Simulation summary

We ran r2SCAN on interstitial C in rutile TiO2 (P42/mnm) and found that its relaxation volume of one C interstitial is 15.4 Å3 and its change in total magnetization of the cell upon insertion of one C atom is 1.38 μB.

When a carbon interstitial (Cᵢ) in Cu₇Ag (Fm3̄m, No. 225) is calculated with r2SCAN, the relaxation volume of one C interstitial is 8.6 Å3 and the change in total magnetization of the cell upon insertion of one C atom is 0.00 μB.

When a carbon interstitial (Cᵢ) in IrZn₁₅ (P6̄m2, No. 187) is calculated with r2SCAN, the relaxation volume of one C interstitial is 12.9 Å3 and the change in total magnetization of the cell upon insertion of one C atom is 0.00 μB.

When a carbon interstitial (Cᵢ) in HfSi₂O₆ (C2/c, No. 15) is calculated with r2SCAN, the relaxation volume of one C interstitial is 5.1 Å3 and the change in total magnetization of the cell upon insertion of one C atom is 0.00 μB.